{"compound": "Li2Ni3TeO8", "space_group": "R-3m", "method": "PBE+U", "magnetic moment per atom [Bohr magnetons per atom]": 0.3}
{"compound": "Al₂VO₅", "space_group": "I4₁/amd", "method": "PBE+U", "magnetic moment per atom [Bohr magnetons per atom]": 0.0}
{"compound": "rock-salt vanadium(II) oxide", "method": "r²SCAN", "magnetic moment per atom [Bohr magnetons per atom]": 0.0}
{"compound": "Fe₂PtPd", "space_group": "Pmmm", "method": "GGA-PBE", "magnetic moment per atom [Bohr magnetons per atom]": 1.6}